* AlCu5 (P2/m): EAM (force field) (remark: doubtful: it relaxed to a cell whose proportions differ from the given one's by over 8%) Voigt–Reuss–Hill shear modulus 17.41 GPa, Hill Young's modulus E_H 48.99 GPa, Poisson's ratio ν_H in the Hill approximation 0.407, aggregate compressional wave velocity V_P 3.836 km s⁻¹, v_t (polycrystal) 1.519 km s⁻¹, Debye temperature Θ_D from the average sound velocity 219.9 K
* Au3Cu (Pm-3m): HSE (remark: doubtful) density of states N(E) averaged over approximately E_F ± 0.2 eV 0.273 states/eV per atom
* monoclinic CH₅NS₂ (Pc), under 4 GPa pressure: HSE06+D3 cell length a 3.776 Å, lattice parameter b 5.186 Å, lattice parameter c 9.966 Å, crystal density 1.620 g/cc, mean nearest-neighbour distance 1.184 Å, mean first-shell distance ⟨R⟩ for the S site 1.659 Å
* rutile MoO₂ (P4₂/mnm), biaxial ε_∥ = +1.5%, (110) plane: r²SCAN strain perpendicular to the (110) plane -0.719 %
* tetragonal La₂Co₄GeSb₃ (P-4m2): r2SCAN+SOC density of states N(E) averaged over approximately E_F ± 0.2 eV 0.681 states/eV per atom, maximum local spin moment 1.152 μB, largest magnitude of the atomic orbital moment μ_L 0.075 μB
* trigonal AuAgPd₂In₂ (P3m1), biaxial ε_∥ = +3%, (0001) plane: TM theoretical band gap 0.0 eV
* monoclinic Al₅BNP₃As₂ (Pm), biaxial ε_∥ = +2%, (100) plane: GGA-PBEsol strain energy per atom 7.601 meV per atom, average in-plane stress (tensile positive) 3.383 GPa
* triclinic MgCu₂SiSSe₃ (P1), ordered P1 structure with 50% unlike-atom pairs: HSE V/N 21 Å^3/atom
* tetragonal Ba₅Bi₂OSe (P4/mmm), in the unit cell of Ba₅Bi₂OTe: TASK theoretical band gap 1.8 eV
* rhombohedral ordered In₀.₂₅Al₀.₇₅N (R3m): PET-OMAD-S (machine-learned potential) V/N 12 Å^3/atom
* tetragonal Sc₂S₂Te (I4/mmm): DFT-LDA (remark: doubtful: the gap is so narrow that the bands may be inverted) hole conductivity effective mass (directional harmonic mean) 0.376 m_0
* rhombohedral Pt₃CuGe₆ (R-3m): GGA-PBEsol V/N 17 Å^3/atom
* hexagonal TlSb₂ (P6/mmm), in the unit cell of TlBi₂: TPSS theoretical band gap 0.0 eV
* hexagonal TiMoS₂Te₂ (P-6m2), biaxial ε_∥ = +2.25%, (0001) plane: rev-vdW-DF2 V/N 22 Å^3/atom
* CoCu11 (C2/m), +3% biaxial strain in the (010) plane: r²SCAN cell length a 8.648 Å, lattice parameter b 7.449 Å, lattice parameter c 4.509 Å, crystal density 8.809 g/cc, mean nearest-neighbour distance 2.482 Å, distance from cobalt to the closest atom in its first coordination shell 2.484 Å
* tetragonal Mn₂CoPd₉ (P4/mmm): PET-OMat-S (machine-learned potential) formation enthalpy -0.2 eV per atom